DFT results

We ran r2SCAN on TcSeS in F-43m, No. 216 and found that its static permittivity is 17.7.
When 1T-ZrTe2 in P-3m1, No. 164 is calculated with isotropic Eliashberg theory in PBEsol, the superconducting temperature by isotropic Eliashberg theory is 0.2 K.
When TlCuI2 in I4/mcm, No. 140 is calculated with r2SCAN, of the electrons alone, the birefringence is 0.089 and the refractive index is 2.619.
When PbSnF2 in P63/mmc, No. 194 is calculated with r2SCAN+rVV10, the energy of formation is -1.56 eV/atom.
We ran r2SCAN+rVV10, for the best-conducting or the mean polarisation on Hf2InB2 in P-6m2, No. 187 and found that its energy of the lowest plasmon for the best-conducting or the mean polarisation is 17.70 eV.
When CsPdTlAs2 in Pmma, No. 51 is calculated with r2SCAN, the volume is 32.8 Å³/atom.
We ran r2SCAN on Rb2KPOS3 in Cm, No. 8 and found that its density is 2.74 g/cm³ and its cohesive energy is 3.64 eV/atom.
When LaAu2 in P6/mmm, No. 191 is calculated with r2SCAN, the phonon-limited resistivity at 300 K along the best direction in r2SCAN is 29.24 μΩ cm, the ratio of the highest to the lowest resistivity by direction in r2SCAN is 1.38, the phonon-limited resistivity at 77 K by Ziman's formula in r2SCAN is 7.45 μΩ cm, the rise of the phonon-limited resistivity with temperature at 300 K in r2SCAN is 0.339 % per K, the Drude lifetime of the electrons at 300 K in r2SCAN is 6.1 fs and the plasma energy in r2SCAN is 4.98 eV.